Calculated properties

RPBE + transition-state theory with a kT/h prefactor gives a Si dangling bond (backed by three Si) near the interface of HfO2 on Si(001) (0.6 Å into the Si from interface 1, the upper (001) face of Si against HfO2, total charge 0, reaction: Si-F + H2O → Si-OH + HF) (remark: one path at one site in one model; the bonds that change differ from those named; an end point may not be fully relaxed; not checked against measurements) a log10 kf (kf in s⁻¹, ZPE-corrected) at 125 °C of 4.2 and a log10 kf (kf in s⁻¹, ZPE-corrected) at 400 °C of 8.0.
HSE06 + transition-state theory with a kT/h prefactor gives an O vacancy near the interface of SiO2 with the polar basal-plane faces of 4H-SiC, model 3 (0.6 Å into the amorphous SiO2 from interface 1, the Si face, (0001), of 4H-SiC against SiO2, total charge 0, reaction: Si-Si + H2 → Si-H + H-Si) (remark: one path at one site in one model; not checked against measurements) a log10 kf (kf in s⁻¹, ZPE-corrected) at 125 °C of -21.3, a log10 kf (kf in s⁻¹, ZPE-corrected) at 400 °C of -7.1, a log10(k_reverse [s⁻¹]) at 125 °C, incl. ZPE of -2.2 and a log10(k_reverse [s⁻¹]) at 400 °C, incl. ZPE of 4.2.
HSE06 + transition-state theory with a kT/h prefactor gives a Si dangling bond (backed by two Si and one Ge) near the interface of SiO2 on Si0.75Ge0.25(110) strained to Si (0.8 Å into the Si0.75Ge0.25 from interface 2, total charge +1, reaction: Si-H + H in a bond of the channel → bare Si + H2) (remark: one path at one site in one model; an end point may not be fully relaxed; more than one step, with one saddle converged; the reactants have a lower arrangement; this method missed its lab check) a log10 kf (kf in s⁻¹, ZPE-corrected) at 125 °C of 5.6 and a log10 kf (kf in s⁻¹, ZPE-corrected) at 400 °C of 8.8.
r²SCAN + transition-state theory with a kT/h prefactor gives a Ga dangling bond (backed by two As and one O) near the interface of Al2O3 on cation-terminated In0.5Ga0.5As(001) (0.5 Å into the In0.5Ga0.5As from interface 1, the upper cation-terminated (001) face of In0.5Ga0.5As against Al2O3, total charge 0, reaction: among the atoms of Ga• + NH3, a step that breaks N-H and forms Ga-H and Al-O) (remark: one path at one site in one model; a more direct path may be much lower; not checked against measurements) a log10 kf (kf in s⁻¹, ZPE-corrected) at 125 °C of -4.5 and a log10 kf (kf in s⁻¹, ZPE-corrected) at 400 °C of 2.8.